We ran MACE-MPA-0 (machine-learned potential) on Al₄BP₅ (space group I4̄m2, no. 119) and found that its elastic constant C44 is 60.04 GPa, its Poisson's ratio (Hill average) is 0.307, its Vickers hardness (empirical estimate) is 6.561 GPa, its longitudinal speed of sound in a polycrystal is 8.046 km/s, its transverse speed of sound in a polycrystal is 4.250 km/s and its elastic Debye temperature is 531.1 K.

We ran DFT (PBEsol) on SnSi₂O₆ (space group C222, no. 21) (-2.4% (001) biaxial strain) and found that its hole mass (harmonic mean over directions) is 1.825 m_e, its energy relative to the unstrained cell is 5.488 meV/atom and its mean in-plane stress, positive in tension is -2.140 GPa.

We ran optB88-vdW on Mg4Pd3In (space group P4/mmm) (+1.2% uniaxial strain along [001]) and found that its density of states within about 0.2 eV of the Fermi level is 0.317 states/eV per atom.

When Sc3CoAg2 (space group P4/mmm) (on the lattice of Sc3CoCu2) is calculated with DFT-LDA, the calculated band gap is 0.00 eV.

When KNiSbBr₂Cl₄ (space group C2, no. 5) is calculated with DFT (PBEsol) (remark: without LO-TO splitting), the highest zone-center phonon frequency is 240 cm⁻¹.

When WSSe (space group P6̄m2, no. 187) (+1% (0001) biaxial strain) is calculated with rev-vdW-DF2, the mean electron effective mass is 0.43 electron masses.

We ran vdW-DF2 on Hg₂ZnSTe₂ (space group I4̄m2, no. 119) and found that its formation energy is -0.30 eV per atom.

We ran DFT (PBEsol) on MnPt5Zn4 (space group P4/mmm) and found that its shear modulus (Hill average) is 73.77 GPa, its Young's modulus (Hill average) is 197.2 GPa, its elastic constant C11 is 326.4 GPa, its elastic constant C12 is 112.0 GPa, its elastic constant C13 is 173.9 GPa and its elastic constant C33 is 242.7 GPa.

When Bi4Se3Te3 (space group R-3m) is calculated with DFT-LDA (remark: doubtful: it includes the strain energy of another functional's geometry), the formation energy is -0.31 eV per atom.

We ran EAM (force field) on Au₈Ag₃ (space group C2/m, no. 12) ((001) in-plane biaxial strain of +3%, no out-of-plane cell relaxation) and found that its energy relative to the unstrained cell is 26.80 meV/atom and its mean in-plane stress, positive in tension is 7.694 GPa.

When Ga₃Al₃N₅P (space group Pmm2, no. 25) (-1% [010] uniaxial strain) is calculated with r2SCAN meta-GGA, the energy relative to the unstrained cell is 0.927 meV/atom and the uniaxial stress, positive in tension is -2.396 GPa.

We ran DFT (PBEsol) on FeCo₂Al₃ (space group I4/mmm, no. 139) (remark: doubtful: the average over energy may be far from the value at the Fermi level itself, and can even change the other way) and found that its density of states within about 0.4 eV of the Fermi level is 0.710 states/eV per atom.